Simulation summary

TaW2BC in Pmc21 by LDA (remark: doubtful: it includes the strain energy of another functional's geometry) => ΔEf -0.04 eV per atom